{"formula": "Pd3Au2Ge (palladium gold germanide)", "sg": "Cmmm", "xc": "r2SCAN meta-GGA", "states at the Fermi level [per eV per atom]": 0.34}